When LaPt2ZnGa in I-4m2, tetragonal is calculated with DFT (r2SCAN), the density of states at the Fermi level with spin-orbit coupling is 0.53 per eV per atom.